compound  symmetry  case  method  electronic DOS in a window of about ±0.2 eV centered on the Fermi energy [states/eV per atom]
TiMo  Cmmm  (100) surface, 11.1 Å film  GGA-PBE  1.377